Simulation summary

Q: What does DFT-r2SCAN give for O interstitial in low-density amorphous InGaZnO4 (5.24 g/cm³) (at a site where it rests at charge 0 as a peroxide ion, with O bonded to Ga at 1.99 Å, In at 2.21 Å, and O bonded to Zn at 2.07 Å, In at 2.25 Å, Zn at 2.29 Å, Fermi level at the conduction band minimum, against ½O2) (remark: a learned potential made the glass; not checked against measurements, and a related check on crystals missed; a single hole may be bound too weakly; one site in one model; a lower form of another sort isn't counted; the holes would rather be in the valence band)?
A: The formation energy (charge -1) is 0.20 eV.

Q: What does r2SCAN+rVV10//rev-vdW-DF2 give for NH2NH adsorbed on Ru(0001) with a precoverage of 5.9 NH nm⁻² (1.02 nm² cell) (remark: the same calculation in rev-vdW-DF2 missed its lab check on clean surfaces)?
A: The formation energy (against NH3(g) and H2(g)) is 0.63 eV and the change in adsorption energy from the clean surface (positive if weaker) is 0.58 eV.

Task: estimate the rev-vdW-DF2 result for MoBr2* on Mo(321) (remark: this method missed its lab check; some starts fell apart, so it may be short-lived).
Answer: formation energy (against Mo(s), HBr(g) and H2(g)) -4.31 eV

Q: What does HISS give for Cl at an interstitial site in amorphous Ga-Zn oxide (Ga:Zn = 1:2 at. ratio) (at a site where it rests at charge -1 as a chloride ion, with Cl bonded to Zn at 2.23 Å, Zn at 2.55 Å, Zn at 2.76 Å, Zn at 2.85 Å, Fermi level at the conduction band minimum, against ½Cl2) (remark: a learned potential made the glass; not checked against measurements; one site in one model)?
A: The formation energy (charge -1) is -0.88 eV.

Task: estimate the rev-vdW-DF2 result for BBB* on Rh(211) (remark: this method missed its lab check; the surface itself rearranges; some starts fell apart, so it may be short-lived).
Answer: formation energy (against BH3(g) and H2(g)) -4.95 eV

Q: What does RPBE//rev-vdW-DF2 give for NHN* on Ir(111) (remark: the same calculation in rev-vdW-DF2 missed its lab check)?
A: The formation energy (against NH3(g) and H2(g)) is 2.23 eV.

Q: What does HSE06 (relaxed in HSE06) give for F on O's site in amorphous In-Ga-Zn oxide (In:Ga:Zn = 1:4:1) (at an O site originally bonded to Ga at 1.80 Å, Ga at 1.81 Å, Ga at 2.03 Å, Fermi level at the conduction band minimum, against ½F2 and ½O2) (remark: a learned potential made the glass; not checked against measurements; one site in one model)?
A: The formation energy (charge +1) is -0.40 eV.

Task: estimate the r2SCAN+rVV10//rev-vdW-DF2 result for MoO* on Si-terminated t-MoSi2(112) (remark: the same calculation in rev-vdW-DF2 missed its lab check).
Answer: formation energy (against Mo(s), H2O(g) and H2(g)) -0.74 eV